DFT results

| formula | system | method | remark | smallest bond length d(Ni–Ni) [Å] | longest Ni–Ni bond length [Å] | nickel–chlorine bond distance to the adsorbate [Å] |
|---|---|---|---|---|---|---|
| bare Ni(111) | surface Ni atom (bonded to 9 Ni, and to Cl of the adsorbate; level with the adsorbate-free surface's top heavy atom; one of 7 alike) beside the adsorbed product of the step MoCl5 → MoCl4* + Cl*, coverage 1.20 per nm² | r2SCAN+rVV10 | the product may have lower forms | 2.43 | 2.51 | 2.58 |